Simulation summary

r²SCAN+U gives Fe3O24P6Sb in R3 an unscreened plasma frequency of 0.51 eV, a root mean square (RMS) electron velocity on the Fermi surface of 0.81 ×10⁵ m/s, a product of electrical resistivity ρ and carrier mean free path λ of 169 ×10⁻¹⁶ Ω m², a minimum plasma frequency of 0.33 eV, a maximum plasma frequency of 0.75 eV and a product of bulk resistivity and mean free path (ρ0λ) along the optimal axis of 84.6 ×10⁻¹⁶ Ω m².